First-principles data

At the rev-vdW-DF2 level, the CH2C(C)CC(CH)CH/Ru(10-15) adsorption system (remark: this method missed its lab check) shows a formation energy relative to CH4(g) and H2(g) of 7.07 eV.